Computed values

formula	space group	functional	result
Ga2HfZrP4F2	Imm2	PBEsol	avg. distance from Zr to its 6 NNs 2.626 Å
zirconium germanate	P21/c	PBEsol	avg. distance from Zr to its 6 NNs 2.173 Å
Hf6ZrTiN8	Cm	PBE	avg. distance from Zr to its 6 NNs 2.279 Å; avg. distance from Ti to its 6 NNs 2.241 Å
Pb4HfZr3S12	Pm	LDA	avg. distance from Zr to its 6 NNs 2.532 Å; avg. distance from Hf to its 6 NNs 2.518 Å
Hf2ZrVN4	Cmmm	PBEsol	avg. distance from Zr to its 6 NNs 2.262 Å
HfZr2VN4	Cmmm	PBEsol	avg. distance from Zr to its 6 NNs 2.225 Å